compound	case	functional	remark	log10 of the uptake rate ratio of Mo(110) to Si$_3$N$_4$ at 150 °C	log10 of the uptake rate ratio of Mo(110) to Si$_3$N$_4$ at 250 °C	log10 of the uptake rate ratio of Mo(110) to Si$_3$N$_4$ at 350 °C
bare Mo(110) versus amorphous Si3N4 with 4.3 NH2 and 4.3 NH per nm²	initial uptake of tricarbonyl(cycloheptatriene)molybdenum after the inhibitor bis(dimethylamino)dimethylsilane (100 Pa; a layer with a one-molecule gap in each cell wherever it stays), precursor at 10 Pa	transition-state theory on optB88-vdW//r2SCAN+rVV10 (no better than guessing on published processes)	r2SCAN+rVV10 missed its lab check on sticking probabilities; first steps on ideal surfaces, not a film's selectivity; one patch of a glass that a learned potential made; the slab has a lower form; this approach missed its lab check on selectivity; uptake on Mo(110) may be too high	12.3	11.0	10.1